Simulation summary

Rh₃CoNi₂ (R32, no. 155); PBEsol; DOS near EF (about ±0.4 eV): 1.354 states/eV per atom; electron spin polarization in an energy window around EF: -19.37 %; maximum spin magnetic moment on a single atom: 1.950 μ_B; ΔE_mix vs. P6̄m2 RhCo and P6̄m2 RhNi: -11.23 meV per atom